DFT results

With the RPA on a reaction (on r2SCAN's orbitals), we obtain for defect chalcopyrite HgAl2Se4 (I-4) a RPA reaction energy for release of solid Se of 0.70 eV per Se atom.

Calculations on the (001) surface of Li3CoH6 (C2/m) (no spin) with r²SCAN yield a specific surface energy of 0.48 J m-2.

Calculations on NbMg₂N₃ (C2/c, #15) with DD-r2SCANH with spin-orbit coupling yield a computed Eg of 2.71 eV.

Calculations on AsSe₂ (P2₁, #4) with G0W0@r2SCAN (with r2SCAN's spin-orbit coupling added) yield a computed direct QP gap (G₀W₀+SOC) of 1.58 eV and a computed minimum direct gap minus fundamental gap from G0W0 with spin-orbit coupling of 0.05 eV.